AgTeO3 in P21/m, No. 11, hole carriers; HSE06 + SOC; thermoelectric power (TEP) at 900 K with doping of 1e+18 per cubic centimetre 781 μV K⁻¹; thermoelectric power (TEP) at 900 K with doping of 1e+19 per cubic centimetre 583 μV K⁻¹; thermoelectric power (TEP) at 900 K with doping of 1e+20 per cubic centimetre 385 μV K⁻¹; thermoelectric power (TEP) at 900 K with doping of 1e+21 per cubic centimetre 191 μV K⁻¹
MgO; r2SCAN meta-GGA; heat capacity per unit mass at 300 K 0.932 J/(g K)
La2WN4 in Fddd, No. 70; r2SCAN meta-GGA; formation energy per atom -1.41 eV atom⁻¹
Sr2Rh5B4 in Fmmm, No. 69; r2SCAN meta-GGA; vibrational free energy at 50 K 51 meV atom⁻¹; vibrational free energy at 100 K 48 meV atom⁻¹; vibrational free energy at 200 K 35 meV atom⁻¹; vibrational free energy at 298 K 14 meV atom⁻¹; vibrational free energy at 600 K -92 meV atom⁻¹; vibrational free energy at 1000 K -289 meV atom⁻¹